NbHfCaLiO6 [F-43m, no. 216] by PBE (remark: doubtful: it includes the strain energy of another functional's geometry) → formation energy -2.86 eV/atom
Dion–Jacobson layered perovskite Nb2LaCsO7 by PW91 (remark: doubtful: it includes the strain energy of another functional's geometry) → formation energy -2.92 eV/atom
Mn2RhCoGe2 [P-6m2] by PBEsol → formation energy -0.24 eV/atom
NiTlCs2F6 [Fm-3m, no. 225] by PBE → formation energy -2.20 eV/atom
Pt2SSeTe2 [P3m1] by rSCAN (remark: doubtful: it includes the strain energy of another functional's geometry) → formation energy -0.39 eV/atom
VMo2WSe8 [Pmm2, no. 25] by rev-vdW-DF2 → formation energy -0.65 eV/atom
NbNiSi2 [Pmmm, no. 47] by PBE (remark: doubtful: it includes the strain energy of another functional's geometry) → formation energy -0.35 eV/atom
ZrSiGe2 [P-4m2] by r2SCAN → formation energy 0.23 eV/atom
ordered Nb3Ga0.5Al0.5 [Pm-3, no. 200] by PBEsol → formation energy -0.20 eV/atom
MoGdSr2O6 [P21/c, no. 14] by PBE+U → formation energy -3.07 eV/atom
VTiHf2O8 [P2/m, no. 10] by rSCAN (remark: doubtful: it includes the strain energy of another functional's geometry) → formation energy -3.40 eV/atom
SrAuBi [P63/mmc] by PBE → formation energy -0.75 eV/atom
ordered HgGaS0.5Se1.5 [P3m1, no. 156] by PBE+D3(BJ) → formation energy -0.16 eV/atom
GaSc3O6 [R-3, no. 148] by SevenNet-0 (machine-learned potential) → formation energy -3.13 eV/atom
Cr3Se4, 2D form by PBEsol → formation energy -0.33 eV/atom
Pb2SnCGe2 [P3m1, no. 156] by optB86b-vdW → formation energy 0.70 eV/atom
ordered FeS0.5Te0.25Se0.25 [P-6m2, no. 187] by AM05 (remark: doubtful: it includes the strain energy of another functional's geometry) → formation energy -0.12 eV/atom
AlIn2Sb3 [P3m1, no. 156] by LDA → formation energy -0.09 eV/atom
ordered In0.6Ga0.4N [C2/m, no. 12] by PET-MAD-S 1.6 (machine-learned potential) → formation energy 0.01 eV/atom
ordered SnS0.125Se0.5Te0.375 [Pm, no. 6] by r²SCAN+rVV10 → formation energy -0.39 eV/atom
RuVSi [F-43m, no. 216] by SevenNet-l3i5 (machine-learned potential) → formation energy -0.48 eV/atom
ordered WSnS2.5Se1.5 [Cm, no. 8] by revTPSS (remark: doubtful: it includes the strain energy of another functional's geometry) → formation energy -0.35 eV/atom
Al3P2Sb [P3m1, no. 156] by PET-OMAD-S (machine-learned potential) → formation energy -0.36 eV/atom
TaNbWSi6 [P2] by PET-OMat-S (machine-learned potential) → formation energy -0.43 eV/atom